First-principles data

Within r2SCAN meta-GGA, UAu₂Sn (#139) is found to have a calculated density of 14 g/cm3.
Within r2SCAN meta-GGA, Cu₃PdO₆ (#10) (remark: elastically unstable) is found to have a calculated density of 6.48 g/cm3.
K2Fe2Cl7 (C2/m) was studied in r2SCAN+U+rVV10 (remark: elastically unstable), where its calculated density equals 2.11 g/cm3.
RaYCuFeO5 (P4mm) was studied in r2SCAN+U, where its calculated density equals 7.13 g/cm3 and its E_form (SOC) equals -2.441 eV atom⁻¹.
Within r2SCAN meta-GGA, MgIrGa (#107) (remark: elastically unstable) is found to have a calculated density of 10.5 g/cm3.
Within r2SCAN+U, CuMnP₂O₇ (#5) (remark: elastically unstable) is found to have a calculated density of 3.95 g/cm3.
Within r2SCAN meta-GGA, CeIr₃Si₂ (#74) is found to have a calculated density of 13.1 g/cm3.
NaYb(CO3)F2 (Pnma) was studied in r2SCAN meta-GGA, where its calculated density equals 5.00 g/cm3.
Cu₂O(SeO₄) (#15) was studied in r2SCAN meta-GGA, where its calculated density equals 5.02 g/cm3.
Within r2SCAN meta-GGA, MgGa₉Al₂ (#123) (remark: elastically unstable) is found to have a calculated density of 5.61 g/cm3.
Within r2SCAN meta-GGA, La₄MgAl₂ (#166) is found to have a calculated density of 4.85 g/cm3.
Within r2SCAN+U+rVV10, FeCr₂O₈(NO₂) (#12) (remark: elastically unstable) is found to have a calculated density of 3.19 g/cm3.
Within r2SCAN meta-GGA, Y₂Ag₄Al₃ (#69) (remark: elastically unstable) is found to have a calculated density of 6.66 g/cm3.
Within r2SCAN meta-GGA, CuZnF₄ (#65) is found to have a calculated density of 5.02 g/cm3.
C15H17NO3 (P21) was studied in r2SCAN+rVV10, where its calculated density equals 1.34 g/cm3.
MnAuS₂ (#166) was studied in r2SCAN meta-GGA, where its calculated density equals 6.53 g/cm3.
C₂₀H₂₈CuNa₂O₂₆ (#12) was studied in r2SCAN+rVV10, where its calculated density equals 1.86 g/cm3.
Within r2SCAN meta-GGA, Sr₂Ni₃IrSb₄ (#115) is found to have a calculated density of 8.15 g/cm3.
Within r2SCAN meta-GGA, K₄NpO₂(SO₄)₂Cl (#13) is found to have a calculated density of 3.40 g/cm3.
Ag2MnF6 (P42/mnm) was studied in r2SCAN+U, where its calculated density equals 4.86 g/cm3.
Within r2SCAN meta-GGA, Sr2AgZn3Si4 (P-4m2) is found to have a calculated density of 5.08 g/cm3.
Rh₆BSb₂ (#12) was studied in r2SCAN meta-GGA, where its calculated density equals 11.1 g/cm3.
Within r2SCAN meta-GGA, MgTi₄InC₂ (#187) is found to have a calculated density of 4.82 g/cm3.
Within r2SCAN meta-GGA, Sr₂Mg₃ZnGe₄ (#115) is found to have a calculated density of 4.45 g/cm3.